DFT results

SiMe3Cl adsorbed on bare amorphous HfO2, coverage 0.84 per nm², reacted: split into SiC3H9 (on O) and Cl (on Hf), 1 Si-Cl bond opened by ωB97M-V//r2SCAN+rVV10 (remark: not checked against measurements; one small patch, and a learned potential made the glass; other products may be lower) => reactive adsorption energy from the gas (negative if exothermic) -3.16 eV